Formula	Symmetry	Case	Theory	Remark	Result
lanthanum platinum borocarbide	No. 139	-	r2SCAN+SOC	-	DOS within ~0.2 eV of EF 0.330 states/eV per atom
MgNb2Ir3(110) surface	No. 123	8.3 Å film	HSE06	doubtful	DOS within ~0.2 eV of EF 0.416 states/eV per atom
Mg4Rh5Ge	P4/mmm	(110) surface, 8.6 Å film	r2SCAN+D3(BJ)-ATM+SOC	-	DOS within ~0.2 eV of EF 0.667 states/eV per atom
SrMgIn3(100) surface	No. 119	4.7 Å film	PBEsol	doubtful	DOS within ~0.2 eV of EF 0.415 states/eV per atom
Rh2Ni(010) surface	No. 59	9.2 Å film	r2SCAN+rVV10	-	DOS within ~0.2 eV of EF 1.439 states/eV per atom; spin polarization near the Fermi level -14.33 %; maximum spin magnetic moment on a single atom 0.932 μB
Pd3In(0001) surface	No. 194	15.9 Å film	rev-vdW-DF2	doubtful	DOS within ~0.2 eV of EF 0.806 states/eV per atom
SrPdP(001) surface	No. 198	9.5 Å film	r2SCAN	-	DOS within ~0.2 eV of EF 0.420 states/eV per atom
MnTa2S6	C2/m	sheet, 2 layers	r2SCAN+D3(BJ)	-	DOS within ~0.2 eV of EF 0.286 states/eV per atom; spin polarization near the Fermi level -57.90 %; maximum spin magnetic moment on a single atom 1.987 μB
MgTiCuIn(110) surface	No. 99	6.4 Å film	HSE06	-	DOS within ~0.2 eV of EF 0.617 states/eV per atom
Zr3Ti3SiAs2(10-10) surface	No. 189	6.0 Å film	TASK	-	DOS within ~0.2 eV of EF 0.884 states/eV per atom
Co5CuGa4(101) surface	No. 123	11.1 Å film	r2SCAN	doubtful	DOS within ~0.2 eV of EF 0.493 states/eV per atom; spin polarization near the Fermi level -16.90 %; maximum spin magnetic moment on a single atom 1.956 μB
Ba2AuCu	No. 160	-	HSE06	-	DOS within ~0.2 eV of EF 0.530 states/eV per atom; average vF 4.133 10⁵ m/s